Calculated properties

With r²SCAN, we obtain for intermetallic Sr2Ir in Fm-3m a shear modulus of elasticity of 17.1 GPa, a modulus of elasticity of 45.0 GPa, a Poisson ratio of 0.32, a ρ of 6.51 g/cc, a bulk modulus of elasticity of 41.2 GPa and a universal anisotropy index A^U of 2.9.
With r2SCAN+rVV10, we obtain for C10H7F3N2O2 in P21 an average Bader charge of C of 0.31 e, an average Bader charge of H of 0.10 e, an average Bader charge of O of -0.48 e, an average Bader charge of N of -0.41 e and an average Bader charge of F of -0.67 e.
Calculations on Cs2Ag2ZrTe4 in C222 with r2SCAN+rVV10 yield a band gap pressure coefficient of -104 meV/GPa, a calculated derivative of the band gap with respect to ln V of 2.35 eV, a calculated dE_g^dir/d ln V of 1.36 eV and a bulk modulus of elasticity of 22.5 GPa.
Calculations on Br3Cl4Cs3Pb2 in Immm with r2SCAN+rVV10 yield a splitting of the top two valence bands of 0.31 eV.
Calculations on the lithium lead palladium oxide Li4PbPdO6 in C2 with r²SCAN yield a mh* (15° from a*) of 1.6 m_0, a mh* (15° from c) of 2.8 m_0 and a hole eff. mass (b direction) of 16 m_0.
Calculations on Mn3Pt12In in P4/mmm with r²SCAN yield an average volume per atom of 15.2 A^3/atom.
Calculations on intermetallic ZrTi3 in Pmmn with r²SCAN yield a Zr-site Vzz of 4.68 ×10²¹ V/m², a Zr-site field-gradient asymmetry parameter of 0.07, an absolute value of the nuclear quadrupole coupling constant of zirconium of 19.9 MHz and a highest NQR transition frequency for Zr of 5.97 MHz.
Calculations on C12H12BiCl3N2 in P-1 with r2SCAN+rVV10 yield a compression modulus of 17 GPa.